PET-OMat-S (machine-learned potential) run on Hf2Ni2GaBi (space group I-42d) finished: bulk modulus B = 123 GPa
r2SCAN run on Mg₄STe₃ (space group Pmn2₁), Sb-on-Mg substitution (site 3 of 3), 1 out of 16 finished: net spin magnetic moment per cell = 1 μB, largest on-site spin moment = 0.397 μB
r2SCAN run on silver nickel oxide AgNiO₂ (space group C2/m), (1 0 0) slab, 15.6 Å slab finished: electron affinity = 5.22 eV
SevenNet-l3i5 (machine-learned potential) run on Sc3In2AlN6 (space group Pmm2), neutral In vacancy (site 1 of 2), 48-atom cell, from the pure elements finished: formation energy E_f = 2.14 eV
PBEsol run on Ti-Rh-Pt compound Ti₃Rh₂Pt₂ (space group C2/m) finished: formation energy = -0.84 eV/atom
v2-sregTM run on manganese cobalt germanide Mn₂CoGe (space group P4/mmm) finished: DOS within ~0.4 eV of EF = 0.720 states/eV per atom, spin polarization near EF = -18.53 %, largest on-site spin moment = 2.235 μB
vdW-DF-cx run on Ti4Ru (space group R-3m), (11-20) surface, 4.4 Å film finished: work function Φ = 4.27 eV
vdW-DF-C09 run on ZrMoSi (space group Pnma), (010) surface, 5.2 Å film (remark: doubtful: it includes the strain energy of another functional's geometry) finished: surface energy = 3.02 J/m2
PBEsol run on Ag3PS4 (space group Pmn21), Cr substituting for P, 1 in 4 finished: net spin magnetic moment per cell = 1 μB, largest on-site spin moment = 1.006 μB
PET-OMAD-S (machine-learned potential) run on InAlAsSb (1 1 0) (space group Pmn2₁), 3.7 Å slab finished: surface energy = 0.47 J/m2
LDA run on strontium iridium oxide Sr₄IrO₆ (space group R3̄c) finished: largest on-site spin moment = 0.534 μB
v2-sregTM run on hafnium tin telluride HfSnTe₄ (space group P3m1), Al-on-Sn substitution, 1 out of 4 finished: DOS within ~0.4 eV of EF = 0.347 states/eV per atom
r2SCAN run on ruthenium cobalt lead oxide RuCoPbO₆ (space group P312) finished: DOS within ~0.4 eV of EF = 0.386 states/eV per atom, spin polarization near EF = 58.09 %, largest on-site spin moment = 1.005 μB
PBEsol run on Sc6Sb5Te (space group C2/m), (010) surface, 6.2 Å film finished: work function Φ = 4.12 eV
BLYP run on calcium oxide CaO, In-on-Ca substitution, 1 out of 27 finished: net spin magnetic moment per cell = 0.999 μB, largest on-site spin moment = 0.354 μB
HSE06 run on MoW2O8 (space group Amm2) finished: DOS within ~0.4 eV of EF = 0.145 states/eV per atom
PBEsol run on titanium nitride Ti₄N₃ (space group I4/mmm), neutral N vacancy (site 1 of 2), 35-atom supercell, Ti-rich conditions finished: formation energy E_f = 0.21 eV
HSE06+D3(BJ) run on copper molybdenum chloride Cu₂MoCl₆ (space group R3), 2D sheet, 1 monolayer finished: largest on-site spin moment = 1.601 μB
HSE06 run on titanium tungsten cobalt germanide Ti₂WCo₃Ge₃ (space group Amm2) (remark: doubtful: it includes the strain energy of another functional's geometry) finished: formation energy = -0.29 eV/atom
r2SCAN run on Ta-W-Co compound Ta₅WCo₄ (space group P4/mmm) finished: lattice parameter a = 3.179 Å, c = 14.45 Å, ρ = 15.06 g/cm^3, mean NN distance = 2.661 Å, average bond length from W to its 14 closest atoms = 2.918 Å
r2SCAN+D3(BJ)-ATM run on Ga₅Al₃N₆P₂ (space group Cm) finished: DOS within ~0.4 eV of EF = 0.026 states/eV per atom
PBEsol run on Ti-Cu-Ga compound Ti₆CuGa₂ (space group P6̄2m) finished: single-crystal elastic constant C33 = 192.1 GPa, single-crystal elastic constant C44 = 72.61 GPa, polycrystalline Poisson's ratio ν (Hill average) = 0.292, speed of sound (longitudinal, polycrystalline) = 6.169 km/s, transverse acoustic velocity vT in polycrystalline form = 3.344 km/s, θD from the mean sound velocity = 443.7 K
HSE06 run on Nb-Zn-Ga compound NbZnGa (space group P4/nmm), (1 0 0) slab, 9.2 Å slab finished: DOS within ~0.2 eV of EF = 0.445 states/eV per atom
vdW-DF-cx run on Ca-Mg-Zn compound CaMg₃Zn (space group P2₁/m) (remark: doubtful: it relaxed to a cell whose proportions differ from the given one's by over 8%) finished: cell volume per atom = 24.0 Å³/atom